Calculated properties

Q: What does GAM give for SnTi2Zn5 [No. 55]?
A: The D(E) averaged from about 0.4 eV below to about 0.4 eV above EF is 0.440 states/eV per atom.

Task: estimate the HSE06 result for Pb replacing In (Pb_{In}) (next to 5 In and 6 Pd) in InPd [No. 12] (1/15 substitution).
Answer: D(E) averaged from about 0.4 eV below to about 0.4 eV above EF 0.304 states/eV per atom

Task: estimate the r²SCAN result for a neutral La-on-Mg antisite (14-fold site) in Mg3La4Ag [P4/mmm] (32-atom cell).
Answer: D(E) averaged from about 0.4 eV below to about 0.4 eV above EF 1.003 states/eV per atom

Q: What does r²SCAN give for Sn substituting for V in V [Im-3m] (1 in 32)?
A: The D(E) averaged from about 0.4 eV below to about 0.4 eV above EF is 1.423 states/eV per atom.

Q: What does LDA give for As2HfNi2 [No. 164]?
A: The D(E) averaged from about 0.4 eV below to about 0.4 eV above EF is 0.620 states/eV per atom.

Task: estimate the HSE06 result for Ga replacing Ge (Ga_{Ge}) in C2GeNb4Sb [No. 187] (1/4 substitution).
Answer: D(E) averaged from about 0.4 eV below to about 0.4 eV above EF 0.378 states/eV per atom

Task: estimate the PBEsol result for Mn substituting for Cr in Hf2CrN3 [P-3m1] (1 in 8).
Answer: D(E) averaged from about 0.4 eV below to about 0.4 eV above EF 0.286 states/eV per atom, spin polarization near the Fermi level -31.85 %, net spin magnetization integrated over the cell 14.27 μ_B and largest local spin magnetic moment μ_spin 1.845 μ_B

Task: estimate the HSE06 result for a neutral Al-site vacancy (V_{Al}) (next to 2 N) in Al2As3Ga6N5 [No. 1] (32-site supercell).
Answer: D(E) averaged from about 0.4 eV below to about 0.4 eV above EF 0.083 states/eV per atom

Task: estimate the MS-B86bl result for Mg2Rh4AlSi [P4/mmm].
Answer: D(E) averaged from about 0.4 eV below to about 0.4 eV above EF 0.180 states/eV per atom

Task: estimate the r²SCAN+SOC result for a neutral Y-site vacancy (V_{Y}) in BPd6Y2 [No. 225] (36-site supercell).
Answer: D(E) averaged from about 0.4 eV below to about 0.4 eV above EF 0.377 states/eV per atom

Q: What does HSE06 give for Fe2Mn2NiPdPt2 [No. 12]?
A: The D(E) averaged from about 0.4 eV below to about 0.4 eV above EF is 0.291 states/eV per atom, the spin polarization near the Fermi level is -29.33 % and the largest local spin magnetic moment μ_spin is 4.116 μ_B.

Task: estimate the PBEsol result for Ni substituting for As in Ag3AsO4 [P-43n] (1 in 4).
Answer: D(E) averaged from about 0.4 eV below to about 0.4 eV above EF 0.431 states/eV per atom, spin polarization near the Fermi level -11.86 %, net spin magnetization integrated over the cell 4.941 μ_B and largest local spin magnetic moment μ_spin 1.775 μ_B

Q: What does PBEsol give for Si substituting for C (next to 4 Ta and 2 W) in Ta2W3TiC6 [P4mm] (1 in 24)?
A: The D(E) averaged from about 0.4 eV below to about 0.4 eV above EF is 0.384 states/eV per atom.

Task: estimate the BLYP result for Al2Ni2Zn [No. 127].
Answer: D(E) averaged from about 0.4 eV below to about 0.4 eV above EF 0.246 states/eV per atom

Q: What does HSE12 give for Ni2ScZn [No. 123]?
A: The D(E) averaged from about 0.4 eV below to about 0.4 eV above EF is 0.223 states/eV per atom.

Q: What does PBEsol give for AuGa2LaPt [No. 67]?
A: The D(E) averaged from about 0.4 eV below to about 0.4 eV above EF is 0.593 states/eV per atom.

Task: estimate the r²SCAN+SOC result for a neutral Ge interstitial in Sc7Ge2Te2 [Imm2] (33-atom cell).
Answer: D(E) averaged from about 0.4 eV below to about 0.4 eV above EF 0.823 states/eV per atom

Q: What does LDA give for CuInSc [No. 194]?
A: The D(E) averaged from about 0.4 eV below to about 0.4 eV above EF is 0.715 states/eV per atom.

Q: What does r²SCAN give for C4HfN4Ti7 [No. 160]?
A: The D(E) averaged from about 0.4 eV below to about 0.4 eV above EF is 0.283 states/eV per atom.

Task: estimate the rMS-RPBEl result for Mn4V3W [No. 47].
Answer: D(E) averaged from about 0.4 eV below to about 0.4 eV above EF 0.600 states/eV per atom

Task: estimate the BEEF-vdW result for Y replacing La (Y_{La}) (next to 2 As, 1 P and 3 Se) in As3La8PSe4 [No. 166] (1/16 substitution).
Answer: D(E) averaged from about 0.4 eV below to about 0.4 eV above EF 0.510 states/eV per atom

Task: estimate the SCAN+rVV10 result for As substituting for Ge in GeSi7 [R-3m] (under +0.8% of biaxial strain in the (0001) plane ({111} on the underlying cubic axes), 1 in 4).
Answer: D(E) averaged from about 0.4 eV below to about 0.4 eV above EF 0.425 states/eV per atom

Q: What does r²SCAN give for Al6Cu [No. 69]?
A: The D(E) averaged from about 0.4 eV below to about 0.4 eV above EF is 0.324 states/eV per atom.

Q: What does rMS-RPBEl give for CN4Ti8 [No. 166]?
A: The D(E) averaged from about 0.4 eV below to about 0.4 eV above EF is 0.523 states/eV per atom.